| crystal | space group | method | remark | result |
|---|---|---|---|---|
| Ba₃MgTaNbO₉ | P3m1, No. 156 | r2SCAN | - | static relative permittivity 32.0 |
| ErTl₇ | Fm3̄m, No. 225 | r²SCAN+rVV10 | 4f moments left out | net magnetic moment μ 0.00 μ_B/atom |